## GdNb2Al4 (I4/mmm)
PET-OMat-S (machine-learned potential) results
elastic stiffness constant C44: 63.11 GPa
VRH Poisson's ratio: 0.221
vL (polycrystal): 5.777 km s⁻¹
polycrystalline shear wave velocity: 3.457 km s⁻¹
ΘD (elastic): 428.4 K

## Nb₆Cr₅Ni (Immm), -3.6% uniaxial deformation along [001]
hybrid DFT (HSE06) results
theoretical energy gap: 0.00 eV